| Formula | System | Method | Remark | log10 of the surface reaction rate constant relative to the adsorbed state, k in s⁻¹, T = 250 °C |
|---|---|---|---|---|
| amorphous HfO2 surface with an OH density of 6.7 nm⁻² | reaction [CHO2]* + Hf(NMe2)4 → NMe2* + [CHO2]Hf(NMe2)3* (Hf(NMe2)4 = tetrakis(dimethylamido)hafnium) at a full inhibitor layer of HCOOH (bound by HCOOH + OH* → CHO2* + H2O; 6.7 per nm²), less one molecule per cell,, 1.19 nm² supercell, gas pressure 10 Pa | transition-state theory on HSE06-D3(BJ)//r2SCAN+rVV10 | not checked against measurements; from a constrained structure, not a true saddle; one patch of a glass that a learned potential made; with estimated vibrations | 10.9 |